Simulation summary

[r2SCAN+rVV10] C8H2Cl2N2O2 in Pnma: first-neighbor distance r(H–O) = 0.99 Å, first-neighbor distance r(C–N) = 1.15 Å, first-neighbor distance r(C–O) = 1.32 Å, minimum C–C interatomic distance = 1.40 Å, first-neighbor distance r(C–Cl) = 1.71 Å
[DFT-r2SCAN] La4RhGe3 in Pmm2: first-neighbor distance r(Rh–Ge) = 2.66 Å, minimum Ge–Ge interatomic distance = 2.71 Å, first-neighbor distance r(La–Rh) = 2.78 Å, first-neighbor distance r(La–Ge) = 3.10 Å